Calculated properties

We ran LC-ωPBE-D3(BJ)/SMD//B3LYP-D4 on the aqueous cleavage of the Zn-O bond of Zn(OH)(H2O)2-OGa(OH)2(H2O) (a cluster model of an oxide of In, Ga, Zn or Sn, such as IGZO or ITO) by F⁻ (with 3 extra explicit water molecules and 1 M etchant, route where the new group first attaches to the metal) (remark: this method missed its lab check; includes the metal's uptake of water; the metal may hold too few waters; forms with a further bridge, which can be much lower, were left out) and found that its ΔG of the reactant complex vs. separated reactants (25 °C) is 11.6 kJ mol⁻¹, its G(TS1) − G(separated reactants) for Zn–F formation at 25 °C is 32.8 kJ mol⁻¹, its ΔG(INT) relative to isolated reactants (bond unbroken, new metal-bound group other than H₂O, T = 25 °C) is 2.8 kJ mol⁻¹, its relative free energy of TS2 at 25 °C (Zn-O cleavage, separated reactants taken as zero) is 36.5 kJ mol⁻¹ and its free energy of the product complex with respect to the isolated reactants at 25 °C is 18.3 kJ mol⁻¹.

We ran LC-ωPBE-D3(BJ)/SMD//B3LYP-D4 on the Hf-O cleavage reaction in the wet etch of Hf silicate by aqueous HF2⁻ (model cluster HfF3-OSi(OH)3) (with 3 extra explicit water molecules and 1 M etchant, route where the new group first attaches to the metal) (remark: this method missed its lab check; includes the metal's uptake of water; the metal may hold too few waters; forms with a further bridge, which can be much lower, were left out) and found that its ΔG of the reactant complex vs. separated reactants (25 °C) is -93.0 kJ mol⁻¹, its G(TS1) − G(separated reactants) for Hf–F formation at 25 °C is -51.5 kJ mol⁻¹, its Gibbs energy change at 25 °C from the separated reactants to the first intermediate (bond uncleaved, metal bearing a new group other than water) is -110.0 kJ mol⁻¹, its ΔG‡(TS2, H transfer) measured from the separated reactants at 25 °C is -101.4 kJ mol⁻¹, its Gibbs energy of the 2nd intermediate with respect to the infinitely separated reactants at 25 °C (bond retained, new group other than water coordinated to the metal) is -99.8 kJ mol⁻¹ and its G_rel of the 3rd TS (Hf-O bond-breaking step, T = 25 °C, zero at isolated reactants) is -65.2 kJ mol⁻¹.